| Crystal | Symmetry | System | Functional | Formation energy per atom [eV atom⁻¹] |
|---|---|---|---|---|
| NaPd2Pb | Fm-3m, cubic | - | r2SCAN+rVV10 | -0.25 |
| CaCu2MnTc4O12 | Immm | - | r2SCAN+U | -1.79 |
| Ba2CaY2C3 | P21/m, monoclinic | - | r2SCAN meta-GGA | -0.23 |
| K3BiCd2O6 | C2/m | - | r2SCAN+rVV10 | -1.49 |
| La2Ni2In | Pbam, orthorhombic | - | r2SCAN meta-GGA | -0.45 |
| Li2FeTe2 | C2/m, monoclinic | - | r2SCAN meta-GGA | -0.58 |
| Ni3In2Bi5 | P2/m, monoclinic | - | r2SCAN+rVV10 | -0.06 |
| NiAlBO4 | Pnma | - | r2SCAN+U | -2.55 |
| HfMo3O6 | P-1, triclinic | - | r2SCAN meta-GGA | -2.36 |
| Mg7Al22O40 | Cm, monoclinic | - | r2SCAN meta-GGA | -3.23 |
| D019 WCo3 | P63/mmc | no spin | r2SCAN meta-GGA | 0.14 |
| Cu2FeF6 | P21212 | - | r2SCAN+U | -2.08 |
| Y4AgGa3 | C2/m, monoclinic | - | r2SCAN meta-GGA | -0.63 |
| NiScRhO5 | Cc, monoclinic | - | r2SCAN+U | -1.84 |
| CuZr2MoN4 | Cmc21, orthorhombic | - | r2SCAN meta-GGA | -1.13 |
| Y3CuO5 | P21/m, monoclinic | no spin | r2SCAN meta-GGA | -3.24 |